[r²SCAN] amorphous In-Ga mixed oxide with a molar In-to-Ga ratio of 2:1, O atom (bonded to 3 In and 1 Ga; 3.91 Å from the defect) at interstitial H (charge -1; as a hydroxyl; nearest metals In at 2.4 Å, In at 2.6 Å, In at 2.7 Å, In at 2.8 Å and Ga at 3.1 Å) (remark: not checked against measurements; a learned potential made the glass; metals trap two of the electrons, and in HSE06 such forms are almost never as stable as charge +1; without the cell's charged background, about 0.2 eV higher per unit of positive charge; with the core hole its sign may differ): initial-state chemical shift of the O 1s binding energy from its mean in the defect-free film = 0.85 eV, defect-induced initial-state shift in the O 1s binding energy of the same atom = 0.18 eV
[PBEsol] rock-salt MgO supercell with 4 of its 16 Mg atoms replaced by Be, one quasi-random supercell, (001)-oriented film, +1% epitaxial strain, P1 symmetry (remark: not checked against measurements): calculated band gap = 4.4 eV
[r²SCAN] rutile GeO2 (P42/mnm), interstitial H, charge +1, Cs symmetry, atom: the defect's H, with 1 O as neighbours: on-site force constant along the stiffest axis (all other atoms fixed) = 37.8 eV/Å², second-largest eigenvalue of the single-atom Hessian (all other atoms frozen) = 5.80 eV/Å², on-site IFC (softest axis, other atoms fixed) = 3.04 eV/Å², harmonic ZPE(H) − ZPE(D) = 95 meV
[r2SCAN on r2SCAN+rVV10 geometries] adsorbate-free Mo(110), surface Mo atom (bonded to H and 10 Mo; level with the adsorbate-free surface's top heavy atom; one of 2 alike) beside the adsorbed product of the step C5H5* → C5H4* + H* (earlier: Cp is adsorbed alone), surface coverage 0.89 nm⁻² (remark: the product may have lower forms): ground-state q_Bader(Mo) = 0.10 e, Bader charge on core-ionised Mo, counting the hole's positive charge = -0.34 e, full span of initial-state Mo 3d5/2 XPS shifts within the set of like atoms (highest − lowest) = 0.06 eV
[r²SCAN] amorphous oxide with a metal composition of In:Ga:Zn = 2:1:3, O atom (bonded to 2 In, 1 Ga and 1 Zn; 3.85 Å from the defect) at an O vacancy (charge 0; the missing O was bonded to 1 In, 1 Ga and 2 Zn; nearest metals Zn at 1.7 Å, In at 1.7 Å, Ga at 2.0 Å, Zn at 2.4 Å and Zn at 3.5 Å) (remark: not checked against measurements; a learned potential made the glass; it may ionize in a larger cell; includes a lasting rearrangement of the glass; with the core hole its sign may differ): initial-state chemical shift of the O 1s binding energy from its mean in the defect-free film = 0.37 eV, defect-induced initial-state shift in the O 1s binding energy of the same atom = -0.41 eV
[r2SCAN with HSE06 band edges] α-quartz SiO2 (P3221), interstitial Zn, in the growth that favours it most, with chemical potentials relative to the elements of 0 eV for Zn (remark: a lower state may be missing; not checked against measurements): defect formation energy of the +1 charge state for EF at the valence band edge = -0.63 eV, defect formation energy of the 0 charge state for EF at the valence band edge = 4.07 eV, defect formation energy of the -1 charge state for EF at the valence band edge = 11.28 eV, defect formation energy of the -2 charge state for EF at the valence band edge = 18.01 eV
[binary-encounter-Bethe (BEB) theory on Hartree-Fock orbitals with an ωB97M-V threshold] gaseous Ni(CO)2(PH3), name: dicarbonyl(phosphine)nickel (remark: not checked against measurements; its ionization threshold is unsure; Hartree-Fock's electronic state may differ from DFT's): maximum total electron-impact ionization cross section = 12.4 Å², electron kinetic energy at the ionisation cross-section peak (E_peak) = 97 eV
[r²SCAN] baddeleyite-type hafnium(IV) oxide, H at an interstitial site neighboring La at the Hf position, spin state with total moment 1 μB for defect charge -1 and 0 μB for defect charge -2, metastable form of the defect at charge -1 (remark: one charge is never the lowest (negative U); the host also self-traps holes; such barriers missed their lab check, and real ones can be far lower): Marcus barrier height for hole trapping at the defect with charge -2 = 0.00 eV
[B2GP-PLYP-D3(BJ)//ωB97X-D3(BJ)] the gas-phase ion-pair formation e⁻ + CHClI → CClI⁺ + H⁻ + e⁻ (remark: not checked against measurements): thermochemical onset at 0 K = 11.71 eV
[DLPNO-CCSD(T)/CBS//B3LYP-D4 plus ωB97M-V/SMD solvation] breaking of the B–O bond in the [B(OH)2F-OSiH3]⁻ cluster model of borosilicate glass by aqueous OH⁻, reactants plus 3 explicit H2O, etchant conc. 1 M, dissociative mechanism (remark: this method missed its lab check; continuum solvation is poor at so high a charge): ΔG of the reactant complex vs. separated reactants (25 °C) = 33.0 kJ mol⁻¹, Gibbs energy of the first transition state relative to the separated reactants (B-O breaks, 25 °C) = 79.3 kJ/mol, intermediate-state free energy ΔG measured from the separate reactants at 25 °C (bond ruptured, nothing bound in its place) = 38.4 kJ mol⁻¹, free energy of the second transition state (B-O bond formation with 2 hydrogen transfers) with respect to the isolated reactants at 25 °C = 83.4 kJ mol⁻¹, Gibbs free energy change from the separated reactants to the product complex at 25 °C = 6.1 kJ mol⁻¹
[r²SCAN] wurtzite AlN with Sc on 8.33% of the cation sites, (0001) film at 0% biaxial strain, one quasi-random Al44Sc4N48 cell, uniform polarization reversal through the layered hexagonal structure (remark: the same calculation in r2SCAN+rVV10 missed its lab check; real films switch at far lower fields): intrinsic coercive field for forward switching, from the steepest slope of the energy path = 35.3 MV/cm, intrinsic switching field from the maximum slope of the energy path, backward = 35.3 MV/cm
[PBE0-D3(BJ)] gaseous Mo(C6H6)2: Mo-C bond length (central atom to ligand) = 2.266 angstrom, partial charge on the central Mo from IAO population analysis = 0.38 e, Bader charge of the central Mo atom = 0.94 e
[rev-vdW-DF2] bare α-Al2O3(0001), ordered monolayer of the amine C12H27N (R-NH2 → RNH2*, R = dodecyl), 3.41 molecules per nm², 2 per cell (remark: not checked against measurements): energy change per molecule on reaction of the gas with the uncoated surface (negative if energy is released) = -2.64 eV, grafting energy per unit area from the vapour onto the ungrafted surface (negative = favourable) = -9.0 eV/nm²
[HSE06+rVV10 on r2SCAN+rVV10 geometries] single Li atom on freestanding 1T-SnS2 monolayer with two S vacancies at nearest sites on opposite faces, adsorption site, 46-atom periodic sheet: highest occupied molecular orbital (HOMO) energy with respect to the vacuum on the atom's side of the sheet = -5.17 eV, LUMO energy relative to the vacuum level on the atom's side = -4.53 eV
[r²SCAN] monoclinic ZrO2 (P21/c), interstitial F, charge -1 (remark: such values missed their lab check, which had only other elements): Zr 3d EB(defective) − EB(pristine) in the initial-state picture for an atom 3.6 Å from the defect centre = -0.24 eV, Zr 3d EB(defective) − EB(pristine) in the initial-state picture for an atom 4.5 Å from the defect centre = -0.25 eV
[DD-PBE0 on HSE06 geometries] 4H-carborundum, Si monovacancy neighboring N at the C position, 4H polytype, charge 0, spin 3/2, on the hexagonal site of C and the quasi-cubic site of Si, about Cs symmetry, nucleus: C with 4 Si at 1.87 to 1.90 Å, 2.9 Å from the atom with the most spin, mean of 2 alike (remark: a state with opposed spins is lower; not HSE06's ground state): isotropic ¹³C hyperfine coupling constant = 6.27 MHz, b(¹³C) (where A∥ = a + 2b) = 1.94 MHz, integrated spin magnetization in the atom's Voronoi volume = 0.051 electrons